{"formula": "In-Zn-O in the amorphous phase (In:Zn at. ratio 1:1)", "case": "O atom (bonded to 3 In and 1 Zn at 1.94 to 2.42 Å), defect-free, quenched sample 5", "xc": "r²SCAN with semicore states", "remark": "such values missed their lab check; a learned potential made the glass", "¹⁷O quadrupolar coupling constant C_Q [MHz]": 4.20}
{"formula": "amorphous In-Ga oxide (In:Ga = 2:1)", "case": "In atom (with a share of the trapped electrons; neighbours O at 2.19, 2.19, 2.20 and 2.23 Å; nearest metal In at 2.77 Å; 4.04 Å from the defect) at interstitial H (charge -1; as a hydroxyl; nearest metals Ga at 2.4 Å, In at 2.7 Å, In at 2.8 Å, Ga at 2.8 Å and In at 3.0 Å)", "xc": "HSE06 on r²SCAN geometries", "remark": "such values missed their lab check, which had only other elements; a learned potential made the glass; it may ionize in a larger cell; metals trap two of the electrons, and in HSE06 such forms are almost never as stable as charge +1", "¹¹⁵In quadrupole coupling C_Q (eQV_zz/h) [MHz]": 199, "ηQ": 0.67}
{"formula": "amorphous InGaZnO4 of low density (4.75 g/cm³)", "case": "O atom (bonded to 1 In, 1 Ga and 2 Zn; 3.19 Å from the defect) at two interstitial H from a split H2 (charge 0; as one H on metal and a hydroxyl; the metals nearest to either H are In at 1.7 Å, Zn at 2.4 Å, Zn at 2.4 Å, In at 2.8 Å and Zn at 3.4 Å)", "xc": "DFT-r2SCAN", "remark": "such values missed their lab check; a learned potential made the glass; the structure isn't a minimum in HSE06", "¹⁷O quadrupolar coupling constant C_Q [MHz]": -3.52, "ηQ": 0.70}
{"formula": "RuCp2 adsorbed on Al-terminated RuAl(100) precovered with 16.1 H per nm²", "case": "1.61 nm² cell", "xc": "RPBE//rev-vdW-DF2", "remark": "the same calculation in rev-vdW-DF2 missed its lab check on clean surfaces; it binds differently on the clean surface", "adsorption energy penalty vs. the clean surface (positive = weaker binding) [eV]": -0.73}
{"formula": "monoclinic HfO2", "sg": "P21/c", "case": "C on O's site next to Mg on Hf's site, charge -2, on the O site with 3 Hf at 2.04 to 2.14 Å, atom: C with 1 O at 1.59 Å and 3 Hf at 2.15 to 2.33 Å, part of the defect", "xc": "HSE06 ΔSCF on r²SCAN geometries", "remark": "such values missed their lab check", "C 1s core-level shift with respect to the carbon interstitial in the +4 charge state [eV]": -10.23}
{"formula": "alpha-quartz SiO2", "sg": "P3221", "case": "F on O's site next to S on O's site, net spin 1 μB at charge 0 and 0 μB at charge -1, in a metastable form at charge 0", "xc": "HISS", "remark": "it has rearranged away from the named sites; one charge is never the lowest (negative U); such values missed their lab check", "Franck–Condon relaxation energy in charge state 0 after a vertical transition from charge state -1 [eV]": 1.96, "Franck–Condon relaxation energy in charge state -1 after a vertical transition from charge state 0 [eV]": 3.58}
{"formula": "SiGe (F-43m) with O on 6.25% of the Si sites (1.5×10²¹ cm⁻³)", "case": "ordered alloy, periodic array of neutral dopants, at the undoped r2SCAN lattice, site symmetry mm2, no spin-orbit coupling", "xc": "TASK on r²SCAN geometries", "remark": "not checked against measurements; the host is distorted throughout the cell; another form is close in energy, and other methods may prefer it", "dopant-induced energy shift of the lowest-lying state split from the valence-band edge [eV]": -0.392, "spectral weight in the lowest-energy level arising from valence band edge splitting [%]": 15, "dopant-induced energy shift of the second-lowest-lying state split from the valence-band edge [eV]": -0.328, "spectral weight in the next-to-lowest level arising from valence band edge splitting [%]": 27, "doping-induced shift of the third-lowest level into which the valence band edge splits [eV]": 0.034, "spectral weight of level 3 (third-lowest in energy) of the split valence band edge [%]": 28}
{"formula": "GaN", "case": "Cr substitutional on Ga (Cr_Ga), charge -1, spin 2, about C3v symmetry, nucleus: Cr with 4 N at 2.02 to 2.10 Å, part of the defect and with the most spin", "xc": "DD-PBE0 on HSE06 geometries", "remark": "transition-metal guests' couplings missed their lab check; the orbital term is left out, and may be large", "⁵³Cr isotropic hyperfine parameter a [MHz]": 21.3, "b(⁵³Cr) (hyperfine convention A∥ = a_iso + 2b) [MHz]": 6.53}
{"formula": "the reaction Co(iPr-amd)2* + H* → Co(iPr-amd)* + HiPr-amd* on Co(0001)", "case": "HiPr-amd: N,N'-diisopropylacetamidine, iPr-amd: N,N'-diisopropylacetamidinate", "xc": "harmonic transition-state theory on optB88-vdW//rev-vdW-DF2", "remark": "the same calculation in rev-vdW-DF2 missed its lab check on barriers; DFT didn't follow the whole path", "log10 kb (s⁻¹ per site, unit coverages) at 300 °C": 7.2}
{"formula": "clean (111) surface of gold", "case": "Mo atom (in Cl4Mo; bonded to 4 Cl, and to 2 Au of the surface) of the adsorbed product of the step MoCl5 → MoCl4* + Cl*, coverage 0.86 per nm²", "xc": "r²SCAN on r²SCAN+rVV10 geometries", "remark": "the real surface's full reconstruction is left out; the product may have lower forms", "Bader atomic charge q(Mo) in the electronic ground state [e]": 1.63, "QTAIM charge of Mo in the presence of the core hole, including the hole's charge [e]": 1.32, "ground-state spin moment localized on Mo [Bohr magnetons]": 1.89, "spin moment on the molybdenum atom in the core-hole final state [Bohr magnetons]": 2.56, "Bader electron gain ΔN of the adsorbate in response to core ionization (overestimates the transferred charge)": 1.13}
{"formula": "clean InP(110)", "case": "neutral Te atom on P's site, 1.47 nm² cell", "xc": "r²SCAN+rVV10", "Bader atomic charge of Te in layer 1 [e]": -0.61, "Bader charge of the Te atom in the second atomic layer [e]": -0.66, "third-layer Te Bader charge [e]": -0.69, "tellurium Bader charge, fourth atomic layer [e]": -0.67, "net Bader charge on the Te atom in the sixth atomic layer [e]": -0.68}
{"formula": "Σ = 5 (310) symmetric tilt boundary about [001] in fcc copper decorated with substitutional cobalt", "case": "one Co atom per 0.20 nm² of boundary, pulled along its normal at 0 K with the lateral lattice held, 40-site bicrystal 3.6 Å across at its narrowest with boundaries 12 Å apart, strain counted from the clean bicrystal's length, tension positive", "xc": "DFT-r2SCAN", "normal stress at 0% strain [GPa]": 1.0, "normal stress at 3% strain [GPa]": 5.9, "normal stress at 6% strain [GPa]": 10.2, "normal stress at 9% strain [GPa]": 13.4, "normal stress at 12% strain [GPa]": 15.7, "normal stress at 15% strain [GPa]": 17.6}